Computed values

r²SCAN+rVV10 run on AlMe3 adsorbed on hydroxylated monoclinic HfO2(-111), with 2.3 terminal OH and 2.3 bridging OH per nm², coverage 0.76 per nm², intact (remark: not checked against measurements) finished: E_ads (vs. ½ Al2Me6) = -1.61 eV
BEEF-vdW on rescaled rev-vdW-DF2 geometries run on ruthenium replacing one host atom in the outermost plane of the rhodium (111) surface (remark: the same calculation in rev-vdW-DF2 missed its lab check on pure metals) finished: substitution energy of Ru for Rh relative to bulk Ru and bulk Rh = 0.32 eV, ΔE_seg (this site minus the equivalent site at 4.3 Å depth) = 0.29 eV
ωB97M-V//ωB97X-D3(BJ) run on the gas-phase dissociative ionization e⁻ + RuOF3 → RuOF2⁺ + F + 2 e⁻ (remark: not checked against measurements; a ground state's spin is unsure) finished: thermodynamic energy threshold E_thr at 0 K = 13.80 eV
BEEF-vdW on rescaled rev-vdW-DF2 geometries run on CoSi2(110) slab with one W atom substituted at the Co site 3.8 Å below its Co/Si-terminated surface (remark: the same calculation in rev-vdW-DF2 missed its lab check on pure metals; metastable, as the impurity lies lower away from the site) finished: W_Co defect formation energy (μ_W from solid W, μ_Co from ferromagnetic bulk Co) = 2.44 eV
rev-vdW-DF2 run on Ni substituting for one Nb atom at a depth of 1.2 Å in Si-terminated NbSi2(10-12) finished: z(Ni) − z(top atoms of clean surface) = -1.56 Å, displacement Δr of Ni from its nominal lattice site = 0.45 Å, shortest Ni–Si distance = 2.39 Å, shortest Ni–Nb distance = 2.86 Å, Bader net atomic charge Q(Ni) = -0.37 e, greatest distance moved by a host atom = 0.73 Å
transition-state theory on r²SCAN+rVV10 run on amorphous Si3N4 with surface densities of 4.3 NH2 and 4.3 NH per nm², reaction N-H* + Ru(C6H6)(chd) → N-Ru(C6H6)(chd·H)* (Ru(C6H6)(chd) = (benzene)(1,3-cyclohexadiene)ruthenium) at a full inhibitor layer of acetic acid (bound by AcOH + NH2* → C2H3O2* + NH3; 4.3 per nm²), A = 1.16 nm², P = 10 Pa (remark: not checked against measurements; a spectator ligand has slipped on or left its metal; its edge-sharing tetrahedra may be unusually reactive; one patch of a glass that a learned potential made; the slab has a lower form; with estimated vibrations) finished: Arrhenius Ea of the reaction from the adsorbed state at 250 °C = 1.99 eV, log10 of the prefactor of the reaction from the adsorbed state in s⁻¹ at 250 °C = 13.3, log10 of the first-order rate constant for reaction of the adsorbed species, in s⁻¹, at 250 °C = -5.9, log10 of the rate constant of the reverse reaction in s⁻¹ at 250 °C = 11.3, base-10 logarithm of the per-site forward rate in s⁻¹ at 250 °C, assuming no reverse reaction = -13.0
r²SCAN run on low-density amorphous InGaZnO4 (5.24 g/cm³), Ga atom (bonded to 5 O; 3.05 Å from the defect) at interstitial H (charge -1; as a hydroxyl; nearest metals Ga at 2.4 Å, Zn at 2.8 Å, In at 2.9 Å, Ga at 3.0 Å and Ga at 3.2 Å) (remark: not checked against measurements; a learned potential made the glass; it may ionize in a larger cell; metals trap two of the electrons, and in HSE06 such forms are almost never as stable as charge +1; includes a lasting rearrangement of the glass; without the cell's charged background, about 0.2 eV higher per unit of positive charge; with the core hole its sign may differ) finished: Ga 1s binding energy shift in the initial-state approximation, relative to the Ga mean in the pristine film = -0.31 eV, Ga 1s binding energy shift in the initial-state approximation, relative to the same atom without the defect = -0.04 eV
optB88-vdW//rev-vdW-DF2 run on CCCHCCF(ads) → CCCHCC(ads) + F(ads) on Al-terminated θ-phase CuAl2(001) (remark: not checked against measurements) finished: reaction energy E_rxn, non-interacting separate adsorbates = -1.45 eV
optB88-vdW//rev-vdW-DF2 run on VSi2(11-21) surface (P6222, hexagonal), outer planes as cut: VSi2/Si/VSi/VSi2 at depths of 0.0/1.4/1.5/1.8 Å (remark: not checked against measurements) finished: surface energy σ = 2.52 J/m2
r²SCAN+rVV10 run on layered hexagonal (held flat) GaN with Sc on 33.3% of the cation sites, clamped to the wurtzite phase's (0001) plane at +1% biaxial strain, one quasi-random Ga32Sc16N48 cell (remark: not checked against measurements) finished: unit-cell edge length a = 3.332 Å, unit-cell dimension along the c axis = 4.755 Å
PBEsol ΔSCF on r²SCAN+rVV10 geometries run on bare Mo(110), F atom (bonded to W) of intact adsorbed WF6, coverage 0.89 per nm² (remark: its lab check passed, but had no case like this; partly dissociated, with a bond stretched by over 18%; at best metastable, as a reacted form is lower) finished: F 1s BE (vs. EF, one-point calibration to experiment) = 683.58 eV
harmonic transition-state theory on rev-vdW-DF2 run on reaction chain-C6* → 2 CCC* on Si-terminated PtSi(011) (axes b < a < c), chain-C6: a chain of bare carbon atoms (remark: this method missed its lab check on barriers; the surface itself rearranges) finished: log10(k_rev/s⁻¹) at 300 °C, per site at unit coverages = 7.4
LAK on r²SCAN geometries run on a-InGaZnO (In:Ga:Zn = 2:1:1), O atom (bonded to 4 In; 2.56 Å from the defect) at interstitial H (charge -1; as H on metal; nearest metals Ga at 1.9 Å, In at 2.0 Å, Zn at 2.5 Å, In at 3.0 Å and In at 3.1 Å) (remark: such values missed their lab check; a learned potential made the glass; usually not the lowest form at this charge) finished: ¹⁷O C_Q = -1.30 MHz
optB88-vdW//rev-vdW-DF2 run on the reaction H2O* → OH* + H* on Al/Co-terminated CoAl(110) (remark: not checked against measurements) finished: reaction energy E_rxn, non-interacting separate adsorbates = -1.13 eV
ωB97X-D3(BJ) run on gaseous GeCl3(OPh)⁻, doublet, anion of: trichloro(phenoxy)germane finished: zero-point vibrational energy = 2.677 eV
GGA-PBEsol run on Ru (P63/mmc, hexagonal), under (11-22)[11-2-3] shear, all other stress components relaxed (remark: not checked against measurements) finished: engineering shear strain γm corresponding to the stress maximum = 17.5 %